Computed values

PET-OMAD-S (machine-learned potential) run on ZrPd5Ag2 (I4/mmm), neutral Ag-on-Zr antisite, 32-atom cell, from the pure elements finished: E_form = 3.5 eV
PBEsol run on Zr3Ag5 (P4/mmm), (110) surface, 7.1 Å film finished: surface energy = 1.4 J m⁻²
TM run on Si2AsNO (#4) (remark: doubtful: it includes the strain energy of another functional's geometry) finished: ΔH_f = -1.1 eV/atom
HSE06 run on Zr2Pd4ZnAl (#164), (10-10) surface, 3.7 Å thick film finished: density of states N(E) averaged over approximately E_F ± 0.2 eV = 0.375 states/eV per atom
HSE06 run on AgCu2Ga2 (#127), Pt_Cu, 1 out of 12 finished: energy of substitution = -1.5 eV
r2SCAN0 run on WMoS2Te2 (#164) finished: calculated largest energy gap near the Fermi level = 0.529 eV, calculated occupied-unoccupied gap = 0.529 eV
EAM (force field) run on Pd2Cu4Ag (#8) finished: average volume per atom = 14 Å^3/atom
r2SCAN run on Zr2Sn3S10 (#164), In_Sn (site 2 of 2), 1 out of 9 finished: total spin moment m_s of the cell = 1 Bohr magnetons, largest local magnetic moment (spin contribution) = 0.134 Bohr magnetons
r2SCAN run on Fe2Pd6Ag (#12), (100) surface, 8.1 Å thick film finished: net magnetization = 0.9 μB per atom
r2SCAN+SOC run on Rb3KAu2Sb2 (#6), Sr_Rb (site 1 of 3), 1 out of 12 (remark: doubtful: it includes the strain energy of another functional's geometry) finished: energy of substitution = 0.4 eV
HSE06 run on Ru3Ir (#194), Ni_Ru, 1 out of 18 finished: density of states N(E) averaged over approximately E_F ± 0.4 eV = 0.675 states/eV per atom
PBEsol run on TaPd2, (001) film, about 12 Å thick, with Ag for the outermost Pd finished: work function φ = 4.6 eV
PBEsol+DMFT run on Na2LiRhCl6 (R3), neutral Na vacancy (site 1 of 2), 30-atom cell finished: largest persistent d-electron local moment in the paramagnet = 0.000 Bohr magnetons, max. instantaneous d moment = 1.101 Bohr magnetons
HSE06 run on NbS (#164), Cd_Nb, 1 out of 18 finished: density of states N(E) averaged over approximately E_F ± 0.4 eV = 0.448 states/eV per atom
HISS run on VNbO4 (#88), (001) surface, 7.6 Å thick film finished: largest local magnetic moment (spin contribution) = 1.629 Bohr magnetons
PBEsol+DMFT run on Ba2LaRuO6 (R-3), Se substituting for Ru, 1 in 4 (remark: not the ground state; doubtful: the run may have ended in a false, metastable or unconverged electronic or spin state) finished: largest persistent d-electron local moment in the paramagnet = 2.176 Bohr magnetons, max. instantaneous d moment = 2.495 Bohr magnetons